When Ba2 Cd1 I2 S2 (I4/mmm) is calculated with r2SCAN+rVV10, the quadrupole coupling size (I) is 55.4 MHz and the highest NQR line (I) is 16.6 MHz.

We ran r²SCAN on Ge4 La2 Ni1 Rh3 (P-4m2) and found that its field gradient Vzz (La) is 4.89 ×10²¹ V/m², its field gradient's asymmetry (La) is 0.29, its quadrupole coupling size (La) is 24.4 MHz, its highest NQR line (La) is 5.18 MHz, its field gradient Vzz (Ni) is -3.25 ×10²¹ V/m² and its field gradient's asymmetry (Ni) is 0.00.

When K2Cu4Sc4S9 (C2/m) is calculated with r²SCAN, the formation energy is -1.54 eV per atom.

When Co5 Fe5 Mo2 Y1 (P-1) is calculated with r²SCAN, the mean Bader charge (Y) is 1.69 e, the mean Bader charge (Mo) is 0.28 e, the mean Bader charge (Fe) is -0.02 e and the mean Bader charge (Co) is -0.43 e.

When S1 Zn1 (P3m1) is calculated with HSE06+SOC, the mean electron effective mass is 0.22 electron masses. Measurements on S1 Zn1 (phase not stated) find an electron mass of 0.28 m_e (300 K).

We ran GW (G0W0@r2SCAN) on NASICON-type AgTi2(PO4)3 and found that its calculated band gap is 4.53 eV.

When Ba3In5 (Cmcm) is calculated with r²SCAN, the resistivity times mean free path along worst axis is 77.9 ×10⁻¹⁶ Ω m².

When CaCrO(PO4) (C2/c) is calculated with HSE06, the sizes of the largest moments within atomic spheres (Cr) is 2.30 μB.

We ran r²SCAN on Ag1 Cu4 Ge3 Sr2 (P-4m2) and found that its interband ε2 (0.5 eV) is 80, its interband ε2 (0.75 eV) is 38, its interband ε2 (1 eV) is 25, its interband ε2 (1.25 eV) is 23, its interband ε2 (1.5 eV) is 18 and its interband ε2 (2 eV) is 12.

We ran r2SCAN+rVV10 on Cu1 S4 Sr1 Ta1 (P2_1/m) and found that its field gradient Vzz (Sr) is -3.25 ×10²¹ V/m², its field gradient's asymmetry (Sr) is 0.78, its quadrupole coupling size (Sr) is 24.0 MHz, its highest NQR line (Sr) is 3.79 MHz, its field gradient Vzz (Cu) is 3.14 ×10²¹ V/m² and its field gradient's asymmetry (Cu) is 0.61.

When Al1 Co1 Ge1 Ru1 (F-43m) is calculated with r²SCAN, the states at the Fermi level per eV per atom of its element (Co 3d) is 0.36, the states at the Fermi level per eV per atom of its element (Ru 4d) is 0.41, the states at the Fermi level per eV per atom of its element (Al 3p) is 0.080, the states at the Fermi level per eV per atom of its element (Ge 4s) is 0.059 and the states at the Fermi level per eV per atom of its element (Ge 4p) is 0.11.

We ran r²SCAN on Rh2 Sn1 V1 (I4/mmm) and found that its formation energy is -0.49 eV per atom.

We ran r²SCAN on Nb2 Ta2 Ti3 (C2/m) and found that its electrons per atom (filled shells, Ti 3d) is 2.8, its band centre from the Fermi level (filled shells, Ti 3d) is -1.17 eV, its electrons per atom (filled shells, Ta 5d) is 4.1, its band centre from the Fermi level (filled shells, Ta 5d) is -1.65 eV, its electrons per atom (filled shells, Nb 4d) is 4.5 and its band centre from the Fermi level (filled shells, Nb 4d) is -1.60 eV.

When In11 K8 (R-3c) is calculated with r²SCAN, the electrons per atom (filled shells, K 3p) is 6.0, the band centre from the Fermi level (filled shells, K 3p) is -15.90 eV, the electrons per atom (filled shells, In 5s) is 1.3, the band centre from the Fermi level (filled shells, In 5s) is -5.09 eV, the electrons per atom (filled shells, In 5p) is 2.1 and the band centre from the Fermi level (filled shells, In 5p) is -2.43 eV.

We ran r2SCAN+U on K5 O12 Pu3 (P-62m) and found that its states at the Fermi level per eV per atom of its element (Pu 6d) is 0.007, its states at the Fermi level per eV per atom of its element (Pu 5f) is 0.15 and its states at the Fermi level per eV per atom of its element (O 2p) is 0.030.

When B4 Fe3 Mg1 (Cmcm) is calculated with r²SCAN, the mean Bader charge (Mg) is 1.65 e, the mean Bader charge (Fe) is 0.10 e and the mean Bader charge (B) is -0.49 e.

When C6H13HgNO2Se (P2_1) is calculated with r2SCAN+rVV10, the field gradient Vzz (N) is 3.79 ×10²¹ V/m², the field gradient's asymmetry (N) is 0.85, the quadrupole coupling size (N) is 1.87 MHz, the highest NQR line (N) is 1.80 MHz, the field gradient Vzz (Se) is -60.4 ×10²¹ V/m² and the field gradient's asymmetry (Se) is 0.47.

We ran r²SCAN on CuMnOSe (P4/nmm) and found that its electrons per atom (filled shells, Se 4p) is 5.1 and its band centre from the valence band top (filled shells, Se 4p) is -3.73 eV.

When La4 P5 Sr1 (Immm) is calculated with r2SCAN+rVV10, the mean Bader charge (Sr) is 1.43 e, the mean Bader charge (La) is 1.71 e and the mean Bader charge (P) is -1.65 e.

We ran r²SCAN on N3 Na3 Os1 (Cmcm) and found that its mean Bader charge (Na) is 0.86 e, its mean Bader charge (Os) is 1.24 e and its mean Bader charge (N) is -1.27 e.

When Cu5 In2 Mg1 (P4/mmm) is calculated with r²SCAN (remark: metallic, and in good metals electrons carry most of the heat), the bulk over shear modulus is 2.96, the longitudinal sound speed is 4.38 km/s, the transverse sound speed is 2.11 km/s, the mean sound speed is 2.37 km/s, the Debye temperature is 288 K and the minimum lattice thermal conductivity is 0.80 W/(m K).

When Hf1 Se4 Te1 (C2/m) is calculated with r2SCAN+rVV10 shifted to the HSE06 gap, the refractive index at long wavelengths is 3.85, the electronic permittivity is 14.8, the refractive index at 589 nm is 4.97, the birefringence at long wavelengths is 1.014, the birefringence at 589 nm is 1.784 and the onset of direct absorption at 1 per μm is 1.23 eV.

When Cu1 P1 Ti1 (Pnma) is calculated with r²SCAN, the interband ε2 (0.5 eV) is 63, the interband ε2 (0.75 eV) is 43, the interband ε2 (1 eV) is 33, the interband ε2 (1.25 eV) is 27, the interband ε2 (1.5 eV) is 24 and the interband ε2 (2 eV) is 14.

We ran r²SCAN on S2 Y3 (R-3m) (remark: metallic, and in good metals electrons carry most of the heat) and found that its bulk over shear modulus is 1.69, its longitudinal sound speed is 5.49 km/s, its transverse sound speed is 3.16 km/s, its mean sound speed is 3.51 km/s, its Debye temperature is 362 K and its minimum lattice thermal conductivity is 0.79 W/(m K).